Calculated properties

rSCAN predicts that Ag5NiSn2 (Pm) has a density of states within about 0.2 eV of the Fermi energy of 0.359 states/eV per atom. MEAM (force field) gives L12 Pd3Fe (Pm-3m) (-1.2% biaxial strain in the (001) plane) a mean atomic volume of 14 Å^3/atom. rev-vdW-DF2 predicts that TaAsCl (R3m, #160) (+1.2% shear strain between [1-100] and [0001]) has a density of states within about 0.2 eV of the Fermi energy of 0.557 states/eV per atom, a mean carrier speed at the Fermi energy of 3.539 10⁵ m/s, an E_strain of 0.099 meV atom⁻¹ and a stress in shear of 0.136 GPa. PBEsol predicts that double perovskite Ba2CaIrO6 (remark: not the ground state; doubtful) has a density of states within about 0.2 eV of the Fermi energy of 0.388 states/eV per atom and a spin polarization near E_F of 24.29 %.